First-principles data

* frohbergite (iron ditelluride): r²SCAN0 formation energy -0.08 eV/atom; vs experimental value: formation enthalpy -17.2 kcal/mol (298 K)
* fluorite uranium dioxide: vdW-DF-cx formation energy -3.35 eV/atom; vs experimental value: formation enthalpy -259.2 kcal/mol (fcc cubic)
* half-Heusler TiPtSn (F-43m): r²SCAN+D4 formation energy -0.94 eV/atom
* Sr2SnSe5 (P21212): PBEsol formation energy -1.20 eV/atom